* Cd3SSeTe in P1, As substituting for Te (site 1 of 2), 1 in 4: MACE-MPA-0+D3(BJ) (machine-learned potential) energy of substitution 0.87 eV